At the PET-MAD-S 1.6+D3(BJ) (machine-learned potential) level, ordered In₀.₂₅Al₀.₂₅Ga₀.₅P [Pmm2] shows a mixing enthalpy with respect to Pmm2 InGa₃P₄ and Pmm2 InAl₃P₄ of 1.632 meV/atom. According to PBEsol+D3(BJ), ordered In₀.₂₅Al₀.₅Ga₀.₂₅P [Pmm2] has a mixing enthalpy with respect to Pmm2 InGa₃P₄ and Pmm2 InAl₃P₄ of -0.114 meV/atom.